First-principles data

rhombohedral Rb$_4$EuCl$_6$ in R$\bar{3}$c
functional: PBE+U
highest spin moment of any atom: 6.740 Bohr magnetons